Calculated properties

Formula  Symmetry  Theory  Result
monoclinic ScSbO3  C2/c  r²SCAN  bulk modulus B 74 GPa
monoclinic bismuth titanium niobate (Bi3TiNbO9)  P2_1  r²SCAN  E above hull 0.0 meV/atom; cohesive energy 5.29 eV/atom; ρ 8.11 g/cm^3; formation energy with SOC -2.080 eV/atom